Calculated properties

HISS predicts that MgAlGaSnAs4 (I-4) has a calculated Eg (direct) of 1.983 eV.

PET-MAD-S 1.6 (machine-learned potential) predicts that AuAgCl6 (R-3) has a C44 of 14.98 GPa, a Poisson's ratio (Voigt–Reuss–Hill average) of 0.274, a longitudinal acoustic velocity (polycrystalline average) of 2.859 km/s, a S-wave velocity of the polycrystalline material of 1.597 km/s and a Debye characteristic temperature from elastic data of 182.8 K.

MACE-MPA-0 (machine-learned potential) predicts that MgSbSe2I (#12) (-1.6% uniaxial strain along [100]) has a strain energy Es of 0.769 meV/atom and a uniaxial stress (+ tensile, − compressive) of -0.535 GPa.

r2SCAN gives Cd3Hg2Se5 (#119) a lowest optical phonon frequency at Γ (imaginary shown as negative) of 17.16 cm-1.

PBEsol predicts that dititanium carbide (#162) has a volume per atom of 12.7 Å³/atom.

PET-MAD-S 1.6 (machine-learned potential) gives Ta3Te4 (#176) a GH of 39.01 GPa, a Young's modulus (Voigt–Reuss–Hill average) of 96.93 GPa, a C11 of 91.11 GPa, a C12 of 41.37 GPa, a C13 of 42.93 GPa and a C33 of 137.0 GPa.

r2SCAN gives HgIn2Se2Te2 (#5) a formation energy from the elements of -0.49 eV atom⁻¹.

r2SCAN gives Ag3TaSe2Te2 (#35) an effective mass of electrons of 1.02 mₑ.

vdW-DF3-opt2 gives LiZrPtIn (F-43m) a formation energy from the elements of -0.76 eV atom⁻¹.

r2SCAN gives In4Al2PAs5 (#156) a volume per atom of 26.1 Å³/atom.

PET-OMat-S (machine-learned potential) gives In3Al2P5 (#119) (-2% biaxial strain in the (001) plane) a strain energy Es of 6.225 meV/atom and an average in-plane stress (tensile positive) of -2.105 GPa.

PBEsol predicts that AlPdGa (#187) has a volume per atom of 15.2 Å³/atom.